tetragonal Pb2B2SiO7 in P-42_1m / SevenNet-0 (machine-learned potential) / lowest ω_opt(Γ) (< 0 if imaginary) 43.38 cm-1
trigonal CrW2Se4Te2 in P3m1, +1.5% biaxial (0001) strain at constant perpendicular cell length / HSE06 / theoretical bandgap energy 1.1 eV